## Al₅PtCo₂Ir₂ [C2/m, #12], neutral Pt-on-Ir antisite defect (PtIr), 30-atom host supercell, chemical potentials taken from the elemental phases
PET-MAD-S 1.6 (machine-learned potential) results
remark: doubtful: it relaxed to a cell whose proportions differ from the given one's by over 8%
formation energy E_f: 0.16 eV

## La2Y2Ge2O [I4/mmm], (100) surface, 4.5 Å film
DFT-HSE06 results
WF: 2.92 eV

## Cu₂Ir₃ [R3̄m, #166]
MACE-MPA-0 (machine-learned potential) results
lowest Γ-point phonon frequency excluding acoustic modes (imaginary reported as negative): 48.10 cm-1

## Ga₂In₅P₆As [P1, #1], neutral missing Ga atom (VGa) (next to 2 As and 2 P), 28-atom host supercell, chemical potentials taken from the elemental phases
DFT-PBEsol results
formation energy E_f: 3.60 eV

## PuZn2 [Fd-3m], W substituting for Pu, 1 in 8
DFT-PBEsol results
length of lattice vector a: 7.439 Å
average distance from the impurity site to the 16 nearest atoms: 3.061 Å
relative variation of the volume per atom: -3.795 %

## Pt₃LaSb(100) slab [I4mm, #107], film 10.4 angstroms in thickness
DFT-r2SCAN results
surface energy: 1.05 J/m^2

## Al₃GaInY₂N₇ [Cm, #8]
vdW-DF results
calculated band gap E_g: 1.98 eV

## Rb2AgRhCl6, (10-10) film, about 12 Å thick (on the ordered crystal's own axes), with Cs for the outermost Rb
HISS results
electron affinity (EA): 2.61 eV